Simulation summary

Crystal	Space group	Case	Method	Remark	Result
triclinic Ag2CdGeS3Te	P1	-	PET-OMAD-S (machine-learned potential)	-	polycrystalline shear modulus in the Voigt-Reuss-Hill approximation 14.70 GPa; Hill Young's modulus EH 39.54 GPa; highest Gamma-point phonon wavenumber of the calculated cell 369.0 cm^-1; energy relative to the Cm ordering 5.625 meV per atom; isotropic Poisson ratio (VRH) 0.345; polycrystalline longitudinal sound velocity 3.395 km/s
trigonal Co8Nb3Pt	P3m1	-	PET-OMat-S (machine-learned potential)	-	polycrystalline shear modulus in the Voigt-Reuss-Hill approximation 89.16 GPa; Hill Young's modulus EH 230.3 GPa; C11 321.1 GPa; C12 125.7 GPa; C13 115.6 GPa; C33 304.5 GPa
orthorhombic FePbSi	Ima2	-	MACE-MPA-0 (machine-learned potential)	not the ground state	polycrystalline shear modulus in the Voigt-Reuss-Hill approximation 33.07 GPa; Hill Young's modulus EH 88.23 GPa; isotropic Poisson ratio (VRH) 0.334; polycrystalline longitudinal sound velocity 3.774 km/s; isotropic aggregate VS 1.883 km/s; Debye temperature from elastic wave velocities 243.3 K
hexagonal Pb2V	P6_222	-	MACE-MPA-0 (machine-learned potential)	not the ground state; doubtful: it relaxed to a cell whose proportions differ from the given one's by over 8%	polycrystalline shear modulus in the Voigt-Reuss-Hill approximation 10.98 GPa; Hill Young's modulus EH 30.26 GPa; C11 53.54 GPa; C12 33.52 GPa; C13 32.55 GPa; C33 70.94 GPa
Ag2NiPbO4	P2/m	-	CHGNet 0.3.0 (machine-learned potential)	not the ground state	polycrystalline shear modulus in the Voigt-Reuss-Hill approximation 23.63 GPa; Hill Young's modulus EH 65.14 GPa; isotropic Poisson ratio (VRH) 0.379; polycrystalline longitudinal sound velocity 3.962 km/s; isotropic aggregate VS 1.751 km/s; Debye temperature from elastic wave velocities 240.2 K
Cs2KInF6	Fm-3m	on the lattice of Cs2KNiF6	r2SCAN meta-GGA	-	polycrystalline shear modulus in the Voigt-Reuss-Hill approximation 25.61 GPa; Hill Young's modulus EH 68.60 GPa; C11 142.7 GPa; C12 35.53 GPa; C44 14.84 GPa
Mg2Pb2P3As	C2	-	PET-MAD-S 1.6 (machine-learned potential)	-	polycrystalline shear modulus in the Voigt-Reuss-Hill approximation 22.53 GPa; Hill Young's modulus EH 59.19 GPa; isotropic Poisson ratio (VRH) 0.314; polycrystalline longitudinal sound velocity 4.154 km/s; isotropic aggregate VS 2.165 km/s; Debye temperature from elastic wave velocities 239.7 K
hexagonal CaSe	P6_3/mmc	-	PET-OMat-S (machine-learned potential)	-	polycrystalline shear modulus in the Voigt-Reuss-Hill approximation 29.59 GPa; Hill Young's modulus EH 73.10 GPa; C11 80.22 GPa; C12 30.44 GPa; C13 21.14 GPa; C33 110.0 GPa
tetragonal Au4Pt4Zr	I4/mmm	-	PET-OMat-S (machine-learned potential)	-	polycrystalline shear modulus in the Voigt-Reuss-Hill approximation 44.86 GPa; Hill Young's modulus EH 124.4 GPa; C11 252.3 GPa; C12 146.0 GPa; C13 160.8 GPa; C33 215.5 GPa
orthorhombic MoPt3	Pmmn	-	MACE-MPA-0 (machine-learned potential)	-	polycrystalline shear modulus in the Voigt-Reuss-Hill approximation 110.0 GPa; Hill Young's modulus EH 291.7 GPa; isotropic Poisson ratio (VRH) 0.326; polycrystalline longitudinal sound velocity 4.805 km/s; isotropic aggregate VS 2.442 km/s; Debye temperature from elastic wave velocities 328.0 K
hexagonal La3NiRh2Sn3	P-62m	-	MACE-MPA-0 (machine-learned potential)	-	polycrystalline shear modulus in the Voigt-Reuss-Hill approximation 37.92 GPa; Hill Young's modulus EH 99.06 GPa; C11 131.4 GPa; C12 58.83 GPa; C13 65.21 GPa; C33 125.1 GPa
trigonal AlH6KOs	P312	-	DFT (PBEsol)	-	polycrystalline shear modulus in the Voigt-Reuss-Hill approximation 20.37 GPa; Hill Young's modulus EH 53.67 GPa; C11 130.9 GPa; C12 53.49 GPa; C13 13.78 GPa
CoPt7	I4/mmm	-	EAM (force field)	-	polycrystalline shear modulus in the Voigt-Reuss-Hill approximation 72.91 GPa; Hill Young's modulus EH 201.6 GPa; C11 359.3 GPa; C12 253.2 GPa; C13 250.6 GPa; C33 344.0 GPa
C16H22Br6F2As2Sn	P-1	-	r²SCAN+D3(BJ)	-	polycrystalline shear modulus in the Voigt-Reuss-Hill approximation 3.14 GPa; Hill Young's modulus EH 8.42 GPa; isotropic Poisson ratio (VRH) 0.342
tetragonal Ir6NiPt	P4/nmm	-	SevenNet-0 (machine-learned potential)	-	polycrystalline shear modulus in the Voigt-Reuss-Hill approximation 65.18 GPa; Hill Young's modulus EH 182.6 GPa; C11 358.6 GPa; C12 284.3 GPa; C13 278.6 GPa; C33 364.7 GPa
monoclinic CaCs2S4Zn2	C2/m	lattice fixed to that of Cs2CaCd2S4	DFT (PBEsol)	-	polycrystalline shear modulus in the Voigt-Reuss-Hill approximation 13.10 GPa; Hill Young's modulus EH 31.94 GPa; isotropic Poisson ratio (VRH) 0.218; polycrystalline longitudinal sound velocity 3.125 km/s; isotropic aggregate VS 1.876 km/s
orthorhombic Co4NiPt	Pmm2	-	EAM (force field)	-	polycrystalline shear modulus in the Voigt-Reuss-Hill approximation 57.32 GPa; Hill Young's modulus EH 155.8 GPa; isotropic Poisson ratio (VRH) 0.359; polycrystalline longitudinal sound velocity 4.725 km/s; isotropic aggregate VS 2.214 km/s; Debye temperature from elastic wave velocities 327.9 K
monoclinic AsBr2Pb4Sb	P2/m	-	PET-OMat-S (machine-learned potential)	-	polycrystalline shear modulus in the Voigt-Reuss-Hill approximation 14.99 GPa; Hill Young's modulus EH 39.06 GPa; isotropic Poisson ratio (VRH) 0.303; polycrystalline longitudinal sound velocity 2.675 km/s; isotropic aggregate VS 1.422 km/s; Debye temperature from elastic wave velocities 147.2 K
tetragonal CuTa4W5	P4/mmm	-	PET-OMAD-S (machine-learned potential)	-	polycrystalline shear modulus in the Voigt-Reuss-Hill approximation 65.25 GPa; Hill Young's modulus EH 179.1 GPa; C11 297.0 GPa; C12 207.6 GPa; C13 192.7 GPa; C33 321.1 GPa
WPbO4	P213	-	PET-OMat-S (machine-learned potential)	-	polycrystalline shear modulus in the Voigt-Reuss-Hill approximation 17.37 GPa; Hill Young's modulus EH 42.80 GPa; C11 51.93 GPa; C12 13.97 GPa; C44 16.37 GPa; isotropic Poisson ratio (VRH) 0.232
triclinic C22H12Se4	P-1	-	r²SCAN+D3(BJ)	-	polycrystalline shear modulus in the Voigt-Reuss-Hill approximation 5.20 GPa; Hill Young's modulus EH 13.80 GPa; isotropic Poisson ratio (VRH) 0.327
tetragonal AsBiIn2	P-4m2	lattice fixed to that of In2BiSb	r2SCAN meta-GGA	-	polycrystalline shear modulus in the Voigt-Reuss-Hill approximation 18.90 GPa; Hill Young's modulus EH 45.75 GPa; C11 53.96 GPa; C12 8.14 GPa; C13 17.01 GPa; C33 44.85 GPa
tetragonal Li4O5W	I4	-	DFT (PBEsol)	-	polycrystalline shear modulus in the Voigt-Reuss-Hill approximation 61.00 GPa; Hill Young's modulus EH 143.3 GPa; C11 116.3 GPa; C12 31.78 GPa; C13 57.67 GPa; C33 150.2 GPa
monoclinic HfO6Ti2	C2/m	-	SevenNet-l3i5 (machine-learned potential)	-	polycrystalline shear modulus in the Voigt-Reuss-Hill approximation 62.36 GPa; Hill Young's modulus EH 163.1 GPa; isotropic Poisson ratio (VRH) 0.307; polycrystalline longitudinal sound velocity 6.185 km/s; isotropic aggregate VS 3.261 km/s; Debye temperature from elastic wave velocities 478.8 K